DFT results

formula & method & remark & result \\
\hline
P6_3/mmc MoS2(0001) with a R-3m RbTbSe2(0001) overlayer & r2SCAN+rVV10 & - & ideal work of separation 0.302 J/m2; smallest cross-interface atomic separation 3.39 Å; dipole-induced potential shift at the interface -2.71 eV \\
F-43m AlP(111)B with a P6_3/mmc Co(0001) overlayer, fit 2 & r2SCAN+rVV10 & this method failed a lab check: work of separation & ideal work of separation 3.01 J/m2 \\
R-3m BaSiF6(10-10) with a P2_1/c La2SiO5(100) overlayer & r2SCAN+rVV10 & - & ideal work of separation 0.576 J/m2; smallest cross-interface atomic separation 2.62 Å; dipole-induced potential shift at the interface -1.07 eV \\
I4/mmm Ba2ZrO4(001) with a Cmcm FeAl6(100) overlayer & r2SCAN+rVV10 & this method failed a lab check: work of separation & ideal work of separation 1.21 J/m2 \\
P-4m2 AlInP2(112) [zincblende (110)] on F-43m BeTe(110) & r2SCAN+rVV10 & - & ideal work of separation 1.58 J/m2; smallest cross-interface atomic separation 2.14 Å; dipole-induced potential shift at the interface -0.00171 eV \\
I-42d ZnGeAs2(110) with a Fm-3m LaH2(110) overlayer & r2SCAN+rVV10 & this method failed a lab check: work of separation & ideal work of separation 1.95 J/m2 \\
P-4m2 HgCdTe2(001) [zincblende (100)] on Pnma SrZnO2(101) & r2SCAN+rVV10 & - & ideal work of separation 0.621 J/m2; smallest cross-interface atomic separation 2.45 Å; dipole-induced potential shift at the interface 1.02 eV \\
Fm-3m PbS(110) with a P3m1 CuScS2(11-20) overlayer & r2SCAN+rVV10 & - & ideal work of separation 0.710 J/m2; smallest cross-interface atomic separation 2.37 Å; dipole-induced potential shift at the interface 0.795 eV \\